Calculated properties

RPBE-D3//r2SCAN+rVV10 run on GaEt3 adsorbed on a free monolayer of MoS2, with one top S in 16 missing, coverage 0.72 per nm², intact (remark: not checked against measurements) finished: E_slab+ads − E_slab − E_ads,free = -0.83 eV
DFT (LDA) run on wurtzite-structure AlN with 4.17% of its cation sites occupied by Dy, stress-free, one quasi-random Al46Dy2N48 cell, single domain (remark: the same calculation in r2SCAN+rVV10 missed its lab check) finished: piezoelectric strain constant d33 = 6.9 pm/V, piezoelectric strain constant d31 = -2.9 pm/V, piezoelectric strain constant d15 = -3.6 pm/V, d33,f with in-plane substrate clamping, along c = 4.96 pm/V
scalar-relativistic PBE0 run on an isolated pair of neutral O and F atoms, lowest electronic state found, head-on collision, by centre-of-mass energy (remark: not checked against measurements) finished: distance of closest approach r_0 at E = 3000 eV = 0.1465 Å
CCSD(T)//ωB97X-D3(BJ) run on reaction VCl2(g) + e⁻ → VCl⁺(g) + Cl(g) + 2e⁻ (remark: not checked against measurements) finished: 0 K thermochemical threshold energy = 12.34 eV
r2SCAN + harmonic transition-state theory run on Ta2N (P-31m), O migration by the interstitial mechanism, in the fastest direction, within the (001) plane (remark: not checked against measurements) finished: log10 diffusivity (m²/s, T = 100 °C) = -23.3, log10 diffusivity (m²/s, T = 400 °C) = -15.9, log10 diffusivity (m²/s, T = 800 °C) = -12.4, activation energy for diffusion from the Arrhenius slope at 400 °C = 1.24 eV, log10 of the diffusion pre-exponential factor D_0 (m²/s) at 400 °C = -6.6
r2SCAN+rVV10 run on (OH + H)/Si(100)-(2×1) (one pair per dimer, all OH on one side of the row), C atom (in C9H24HfN3; bonded to 2 H, N and C; one of 3 alike) of the adsorbed product of the step O-H* + Hf(NEtMe)4 → O-Hf(NEtMe)3* + HNEtMe, coverage 0.85 per nm² (remark: the product may have lower forms) finished: r(C-H) = 1.10 Å, r(C-N) = 1.47 Å, bond distance R(C–C) = 1.52 Å, vertical position with respect to the top non-H surface atom prior to adsorption = 1.3 Å
ωB97M-V//ωB97X-D3(BJ) run on gaseous GeMe(OH), name: hydroxo(methyl)germanium finished: Ge 4p character of the orbital vacated on vertical ionization = 36 %, Ge 4s character of the orbital vacated on vertical ionization = 22 %, C 2p character of the orbital vacated on vertical ionization = 21 %, O 2p character of the orbital vacated on vertical ionization = 11 %, portion of the vertically ionised orbital falling outside the shells occupied in the free atoms = 4 %, RMS radius of the orbital vacated by vertical ionization = 1.8 Å
scalar-relativistic CCSD(T) run on pair of neutral C and Ge atoms in vacuum, lowest electronic state found, head-on collision, by centre-of-mass energy (remark: not checked against measurements) finished: distance of closest approach r_0 at E = 1000 eV = 0.3657 Å, distance of closest approach r_0 at E = 3000 eV = 0.2228 Å
r2SCAN+rVV10 run on Ru monomer on a monolayer of W strained pseudomorphically to Ta(110) (remark: not checked against measurements; the added element's arrangement is assumed) finished: minimum activation energy for surface diffusion by hopping = 0.839 eV
PBE0-D3(BJ)//ωB97M-V run on the gas-phase reaction Fe(acac)2 + H2O → Fe(OH)(acac) + Hacac, acac: acetylacetonato (remark: not checked against measurements; the saddle lies below the separated products; the barrier from the reactants' complex may be much higher) finished: single-step enthalpy of the transition state relative to separated reactants at 298 K = 18.6 kJ mol⁻¹
harmonic transition-state theory on rev-vdW-DF2 run on reaction Me-amd* → CH3NC(CH3)NCH2* + H* on Ir(111), Me-amd: N,N'-dimethylacetamidinate (remark: this method missed its lab check on barriers) finished: base-10 logarithm of the forward reaction rate constant in s⁻¹ at 200 °C = 7.0, base-10 logarithm of the forward reaction rate constant in s⁻¹ at 300 °C = 8.0, base-10 logarithm of the forward reaction rate constant in s⁻¹ at 400 °C = 8.8, 300 °C reverse rate constant per site at unit coverages, log10(k/s⁻¹) = 4.0
B3LYP-D4/C-PCM run on first transition state in the aqueous cleavage of the Si-Si bond of SiH3-SiH3 (a cluster model of silicon) by HF, 3 further explicit waters, etchant at 1 mol/L, associative path; at this point: Si-F forms and 2 H transfers finished: Si–Si(leaving group) distance = 2.342 Å, magnitude of the imaginary wavenumber = 203 cm⁻¹, d(Si–F) of the forming bond = 1.985 Å, attack angle relative to the bond to the leaving group = 91 degrees